Calculations on the reaction O-H* + Al(iBu)3 → O-Al(iBu)2* + isobutane (Al(iBu)3 = triisobutylaluminium) at a full inhibitor layer of (dimethylamino)trimethylsilane (bound by SiMe3(NMe2) + H* → SiC3H9* + C2H7N; 2.8 per nm²) on amorphous SiO2 with 4.1 OH/nm² (cell footprint 1.45 nm²) with r2SCAN+rVV10 (remark: not checked against measurements; one patch of a glass that a learned potential made; the slab has a lower form) yield an energy of the transition state with respect to the separated reactants of 1.02 eV, a ΔE‡ (from the adsorbed state) of 1.72 eV, a shift of the transition-state energy by the inhibitor, inhibited less uninhibited surface, each at its best site of 2.13 eV, a reaction energy to the adsorbed products, relative to the separated reactants of -1.91 eV and a reaction energy from the separated reactants to the separated products of -1.49 eV. With transition-state theory on rev-vdW-DF2//r2SCAN+rVV10, we obtain for dicarbonyl(cyclopentadienyl)cobalt adsorbed on amorphous HfO2 with 6.7 OH/nm² (cell footprint 1.19 nm²) (remark: not checked against measurements; one patch of a glass that a learned potential made) an Arrhenius desorption activation energy of the intact molecule at 250 °C of 0.68 eV, a lg(k_des/s⁻¹), molecular desorption, T = 150 °C of 9.8, a lg(k_des/s⁻¹), molecular desorption, T = 250 °C of 11.4, a lg(k_des/s⁻¹), molecular desorption, T = 350 °C of 12.4 and a lg(k_des/s⁻¹), molecular desorption, T = 450 °C of 13.1. Calculations on the reaction Ru(PhEt)(Et-chd) → C16H21Ru* + H* (by C-H scission; Ru(PhEt)(Et-chd) = (1-ethyl-1,4-cyclohexadiene)(ethylbenzene)ruthenium) on TiN(111) covered by a complete O layer continuing the N sublattice, with H on one third of the O atoms (0.93 nm² slab cell, gas phase at 10 Pa) with transition-state theory on optB88-vdW//r2SCAN+rVV10 (remark: r2SCAN+rVV10 missed its lab check on sticking probabilities; crowded by its periodic images; the product can fall back, so it assumes a further step that takes 1 s; with estimated vibrations) yield a log10 of net reaction events per site per second at 150 °C, disregarding competing reactions of -31.9, a log10 of net reaction events per site per second at 250 °C, disregarding competing reactions of -26.6, a log10 of net reaction events per site per second at 350 °C, disregarding competing reactions of -24.9 and a log10 of net reaction events per site per second at 450 °C, disregarding competing reactions of -23.8. Calculations on bis(cyclopentadienyl)cobalt adsorbed on a full inhibitor layer of butanethiol (bound by BuSH → C4H9S* + ½ H2; 5.7 per nm²) on bare Ru(0001) (1.57 nm² cell) with rev-vdW-DF2//r2SCAN+rVV10 (remark: not checked against measurements) yield a molecular adsorption energy (negative if bound) of -0.54 eV. Calculations on the reaction [C5H4N]* + Ru(tmm)(CO)3 → [C5H4N]Ru(tmm)(CO)2* + CO (Ru(tmm)(CO)3 = tricarbonyl(trimethylenemethane)ruthenium) at a full inhibitor layer of pyridine (bound by pyridine → C5H4N* + ½ H2; 4.7 per nm²), less one molecule per cell, on bare Cu(111) (1.48 nm² cell, gas at 10 Pa) with transition-state theory on rev-vdW-DF2//r2SCAN+rVV10 (remark: not checked against measurements; from a constrained structure, not a true saddle; the final products' energy is unknown; with estimated vibrations) yield a log10 of net reaction events per site per second at 150 °C, disregarding competing reactions of -34.2, a log10 of net reaction events per site per second at 250 °C, disregarding competing reactions of -27.9 and a log10 of net reaction events per site per second at 350 °C, disregarding competing reactions of -23.6. With transition-state theory on HSE06-D3(BJ)//r2SCAN+rVV10, we obtain for the reaction C8H11O2Si* + H* → C6H6 + C2H6O2Si* at a full inhibitor layer of trimethoxy(phenyl)silane (bound by SiPh(OMe)3 + H* → SiC8H11O2* + CH4O; 1.8 per nm²) on amorphous Al2O3 with 7.2 OH/nm² (cell footprint 1.11 nm²) (remark: r2SCAN+rVV10 missed its lab check on layers' densities and losses; one patch of a glass that a learned potential made; the slab has a lower form; with estimated vibrations) a log10 k_fwd (k_fwd in s⁻¹) at 250 °C of -3.1. Calculations on the reaction Ge-H* + aniline → Ge-NHPh* + H2 on H-passivated Ge(100)-2×1 with each dimer atom bonded to one H (cell footprint 1.28 nm²) with r2SCAN+rVV10 yield a N-Ge distance of the bond formed in the reaction, in the product geometry of 1.87 angstrom. Calculations on the reaction Ru(CO)3(tmm·H)* + H2 → RuH(CO)3(tmm·H)* + H* (with that H on an atom that held the fragment) on amorphous MoO3 with 4.1 OH per nm² (a model of molybdenum's native oxide), carrying the product of O-H* + Ru(tmm)(CO)3 → O-Ru(CO)3(tmm·H)* (cell footprint 1.46 nm²) with rev-vdW-DF2//r2SCAN+rVV10 (remark: not checked against measurements; one patch of a glass that a learned potential made; the path was followed in a higher electronic state) yield a reaction energy to the adsorbed products, relative to the separated reactants of 0.86 eV. With r2SCAN+rVV10, we obtain for the reaction HfCl4 → HfCl3* + Cl* at a full inhibitor layer of 1-octanethiol (bound by OctSH → C8H17S* + ½ H2; 6.1 per nm²) on bare W(110) (1.48 nm² cell) (remark: not checked against measurements; a higher saddle may lie on the way; an unconfirmed saddle) an energy of the transition state with respect to the separated reactants of 2.62 eV, a ΔE‡ (from the adsorbed state) of 2.90 eV and a shift of the transition-state energy by the inhibitor, inhibited less uninhibited surface, each at its best site of 5.64 eV. Calculations on bis(ethylcyclopentadienyl)ruthenium adsorbed on a full inhibitor layer of pinacolborane (bound by HBpin + H* → BC6H12O2* + H2; 1.7 per nm²), less one molecule per cell, on a-Si3N4 with an areal density of 4.3 per nm² for NH2 and 4.3 per nm² for NH (1.16 nm² slab cell, gas phase at 10 Pa) with transition-state theory on r2SCAN+rVV10 (remark: not checked against measurements; one patch of a glass that a learned potential made; the slab has a lower form; with estimated vibrations) yield a log10 of the equilibrium site occupancy (fraction of sites) by the intact molecule at 250 °C, neglecting reactions of -4.4. Calculations on the reaction Ru(PhEt)(Et-chd) → Ru(PhEt)* + Et-chd (Ru(PhEt)(Et-chd) = (1-ethyl-1,4-cyclohexadiene)(ethylbenzene)ruthenium) on Cl-passivated Si(100)-2×1 with each dimer atom bonded to one Cl (cell footprint 1.18 nm²) with rev-vdW-DF2//r2SCAN+rVV10 (remark: r2SCAN+rVV10 missed its lab check on barriers; a lower path may exist; a spin crossing wasn't calculated; crowded by its periodic images) yield an energy of the transition state with respect to the separated reactants of 1.37 eV. Calculations on the reaction O-H* + HfCp(NMe2)3 → O-Hf(C5H5)(NMe2)2* + HNMe2 (HfCp(NMe2)3 = (cyclopentadienyl)tris(dimethylamido)hafnium) on wurtzite-phase ZnO(0001) hydroxylated to a coverage of 5.6 bridge-bonded OH per nm² (1.08 nm² slab cell, gas phase at 10 Pa) with transition-state theory on HSE06-D3(BJ)//r2SCAN+rVV10 (remark: r2SCAN+rVV10 missed its lab check on sticking probabilities; a lower path may exist; a lower, reacted state exists; includes a rearrangement of the surface; other bonds change too; the adsorbed molecule has a nearly broken bond; the polar slab has an unscreened field) yield a log10 of net reaction events per site per second at 150 °C, disregarding competing reactions of 4.1, a log10 of net reaction events per site per second at 250 °C, disregarding competing reactions of 4.1, a log10 of net reaction events per site per second at 350 °C, disregarding competing reactions of 4.0 and a log10 of net reaction events per site per second at 450 °C, disregarding competing reactions of 4.0. Calculations on bis(acetylacetonato)dioxomolybdenum adsorbed on Cu2O(100) with a bridging OH density of 5.6 nm⁻², as a model of the native oxide on Cu (cell footprint 1.43 nm²) with HSE06-D3(BJ)//r2SCAN+rVV10 (remark: not checked against measurements; crowded by its periodic images; its electronic state is in doubt) yield a molecular adsorption energy (negative if bound) of -1.34 eV. Calculations on the reaction Ru(EtCp)2 → C14H17Ru* + H* (by C-H scission; Ru(EtCp)2 = bis(ethylcyclopentadienyl)ruthenium) at a full inhibitor layer of butanethiol (bound by BuSH + OH* → C4H9S* + H2O; 3.8 per nm²), less one molecule per cell, on disordered RuO2 layer on Ru(0001), with 3.8 OH per nm² (a model of ruthenium's native oxide) (cell footprint 1.57 nm²) with r2SCAN+rVV10 (remark: not checked against measurements; an unconfirmed saddle; its electronic state is in doubt; one patch of a glass that a learned potential made; the reference layer relaxed to a lower form) yield an energy of the transition state with respect to the separated reactants of 1.32 eV, a ΔE‡ (from the adsorbed state) of 2.23 eV and a shift of the transition-state energy by the inhibitor, inhibited less uninhibited surface, each at its best site of 1.74 eV. Calculations on MoO2Cl2 adsorbed on a full inhibitor layer of aniline (bound by aniline → C6H6N* + ½ H2; 3.9 per nm²), less one molecule per cell, on (2×1) oxygen-covered Mo(110) surface (½ ML in threefold sites) (1.82 nm² slab cell, gas phase at 10 Pa) with transition-state theory on r2SCAN+rVV10 (remark: not checked against measurements; with estimated vibrations) yield a log10 of the equilibrium site occupancy (fraction of sites) by the intact molecule at 400 °C, neglecting reactions of 0.0. Calculations on the reaction Ge-H* + MoCl5 → Ge-Cl* + MoHCl4 on Si0.5Ge0.5(100)-(2×1), with one H on each dimer atom (1.22 nm² cell) with HSE06-D3(BJ)//r2SCAN+rVV10 with a ωB97M-V cluster correction (remark: r2SCAN+rVV10 missed its lab check on barriers; one random arrangement of the alloy) yield an energy of the transition state with respect to the separated reactants of -0.31 eV.